First-principles data

According to r2SCAN, the (310) surface of Zr4NbN4 in I4/m has an E_surf of 1.71 J/m^2.
According to RPBE, the (010) surface of Th2Al3Si4 in Cmce (remark: on (010), next to Al and Th, at a higher saddle than the lowest, with the bond at 1.23 Å) has a RPBE energy of the N2 dissociation transition state relative to the gas-phase molecule and clean surface of 1.158 eV.